DFT results

Calculations on monoclinic BaPd<sub>3</sub>P<sub>2</sub> [C2/m] with r²SCAN yield a states at the Fermi level per eV per atom of its element (Ba 5d) of 0.34, a states at the Fermi level per eV per atom of its element (Pd 4d) of 0.39 and a states at the Fermi level per eV per atom of its element (P 3p) of 0.60. Calculations on orthorhombic LaPd<sub>4</sub>Al [Cmmm] with r²SCAN yield a quadrupole coupling size (Al) of 9.66 MHz and a highest NQR line (Al) of 2.61 MHz.